Calculated properties

C_N-doped cubic BN (F-43m) at 3.12% N-site occupancy (2.7×10^21 cm^-3), periodically repeated neutral impurity with -43m point symmetry, at the pure host's r2SCAN lattice constants
functional: r2SCAN
remark: not checked against measurements; another form is close in energy, and other methods may prefer it
mean nearest-neighbor distance of C: 1.569 Å
displacement of C from the lattice site: 0.00 Å
mean nearest-neighbor distance of the replaced atom in the undoped host: 1.563 Å
mean linear lattice strain if the cell were freed: 0.168 %
linear lattice strain per dopant density: 0.63 Å³
calculated change in the band gap from the dopants' lattice strain alone: -0.007 eV